orthorhombic Hf2 O8 Ti1 V1 (space group Pmmm) by AK13 → largest spin moment on one atom 1.111 μB
monoclinic Cu2 Ge1 S1 Se2 (space group Cm) by r2SCAN → density of states within about 0.4 eV of the Fermi level 0.221 states/eV per atom
(11-20) trigonal In2 N3 Sc1 surface (space group P3m1), t$_{film}$ = 3.5 Å by r2SCAN → computed band gap 1.62 eV
cubic Cl6 Fr2 Mo1 (space group Fm-3m), neutral Mo vacancy, 36-atom host supercell by r2SCAN → density of states within about 0.4 eV of the Fermi level 0.728 states/eV per atom, spin polarisation near the Fermi level 65.75 %, net spin moment of the cell 2 μB, largest spin moment on one atom 0.844 μB
Pd7InSb2As2 (space group C2/m) by r2SCAN → density of states within about 0.4 eV of the Fermi level 0.330 states/eV per atom
monoclinic Ir1 Ni1 Se4 (space group C2/m), sheet, 3L by PBEsol+DMFT → largest lasting moment of a d shell in the paramagnet 0.044 μB, largest instantaneous moment of a d shell 1.082 μB, mass enhancement of the quasiparticles 1.018
MgNi5P2 (space group Immm), (010) surface, 12.7 Å film by r2SCAN → work function 4.09 eV
(010) orthorhombic Ba1 S3 V1 surface (space group Cmc2$_1$), t$_{film}$ = 22.8 Å by PBEsol → density of states within about 0.2 eV of the Fermi level 0.606 states/eV per atom, spin polarisation near the Fermi level 72.54 %, largest spin moment on one atom 0.645 μB
rhombohedral F3 In3 O3 W1 (space group R3) by rSCAN → mean electron effective mass 0.57 electron masses
(101) tetragonal Ca1 Co1 F4 surface (space group I4$_1$/a), t$_{film}$ = 9.4 Å by PBEsol → surface energy 0.59 J/m²
(010) monoclinic Co2 La3 Ni4 surface (space group C2/m), t$_{film}$ = 4.0 Å by r2SCAN → density of states within about 0.2 eV of the Fermi level 0.678 states/eV per atom, spin polarisation near the Fermi level -14.12 %, largest spin moment on one atom 1.821 μB
monoclinic Si4 Sn3 (space group C2/m), neutral Sn self-interstitial, 42-atom host supercell by LDA (remark: doubtful: the cell, or its vacuum, may be too small for this result) → density of states within about 0.4 eV of the Fermi level 0.146 states/eV per atom